Simulation summary

CaMgBiH (P4/nmm, no. 129)
functional: HSE06
electron effective mass m*: 0.33 m0

AgCuAl₂O₄ (P6̄m2, no. 187)
functional: rMS-RPBEl
electron effective mass m*: 0.68 m0

Ba₂SeS₂ (Cmc2₁, no. 36)
functional: PBEsol
electron effective mass m*: 0.50 m0

In₂CS (P4̄m2, no. 115)
functional: LDA
electron effective mass m*: 0.04 m0

MgCd₂Zn₃S₆ (Cm, no. 8)
functional: r2SCAN
electron effective mass m*: 0.20 m0

LiSeO₃F (C2/m, no. 12)
functional: r2SCAN
electron effective mass m*: 0.81 m0

MgPbSSe (C2/m)
functional: optB88-vdW
electron effective mass m*: 0.32 m0

Pb2SnS2Te (P-3m1)
functional: TASK
remark: doubtful
electron effective mass m*: 0.17 m0

CsRbAgSb (Ama2, no. 40)
functional: TASK
electron effective mass m*: 0.65 m0

BaPb₂S₃ (Immm, no. 71)
functional: optPBE-vdW
remark: doubtful
electron effective mass m*: 0.27 m0

LiSrAs (P63/mmc)
functional: EV93
electron effective mass m*: 0.44 m0

Al₇N₂P₅ (R3m, no. 160)
functional: r2SCAN
electron effective mass m*: 0.27 m0

MgCdO₂ (R3m, no. 160)
functional: MVS
electron effective mass m*: 0.27 m0

InGa₂Al₂As₅ (R3m, no. 160)
functional: optB88-vdW
electron effective mass m*: 0.04 m0

LaLu₂F₃At₆ (Cm, no. 8)
functional: r2SCAN+D3(BJ)
remark: doubtful
electron effective mass m*: 0.81 m0

Ba2SrIn3Sn3H3 (R3)
functional: mBEEF
electron effective mass m*: 0.03 m0

Sn2TiS3Se3 (P3m1)
functional: r2SCAN+rVV10
electron effective mass m*: 0.91 m0

SnPtO4 (Fdd2)
functional: r2SCAN
electron effective mass m*: 0.48 m0

HgSnS (Pmn2₁, no. 31)
functional: sX-LDA
electron effective mass m*: 0.26 m0

Mg2ZrO4 (C2/m)
functional: r2SCAN
electron effective mass m*: 0.85 m0

Sr₂ScTaO₆ (P4/mmm, no. 123)
functional: SOGGA
electron effective mass m*: 0.56 m0

LaTeF (P6̄m2, no. 187)
functional: r2SCAN
electron effective mass m*: 0.29 m0

ZnAl4P4S (R3m)
functional: optB86b-vdW
electron effective mass m*: 0.36 m0

Sr₂TiZrO₆ (C2/m, no. 12)
functional: HISS
electron effective mass m*: 0.67 m0

RaMg₂S₂O (Immm, no. 71)
functional: PBEsol
remark: doubtful
electron effective mass m*: 0.27 m0

Al₆AsSb₅ (P3m1, no. 156)
functional: PBEsol+SOC
remark: doubtful: the gap is so narrow that the bands may be inverted
electron effective mass m*: 0.11 m0

La₂ZnPtO₆ (R3̄, no. 148)
functional: r2SCAN+rVV10
electron effective mass m*: 1.21 m0

RbTl2NbSe4 (I-42m)
functional: LDA
electron effective mass m*: 1.00 m0

K₆OTe₂ (Fm3̄m, no. 225)
functional: LDA
electron effective mass m*: 0.26 m0

Ba₂P₂O₇ (C2/m, no. 12)
functional: r2SCAN
electron effective mass m*: 0.55 m0

Lu₂Sc₂S₄Br₃Cl (Fmm2, no. 42)
functional: r2SCAN
electron effective mass m*: 1.60 m0

NaCaLaCl6 (P3)
functional: HISS
electron effective mass m*: 1.19 m0